Computed values

compound  symmetry  theory  density ρ [g/cm^3]  formation energy with respect to competing phases [meV atom⁻¹]  cohesive energy (E_coh) [eV per atom]  total density of states (TDOS) at EF [per eV per atom]
Cu3TiS4  P-43m  r2SCAN meta-GGA  3.77  20  4.27  0.88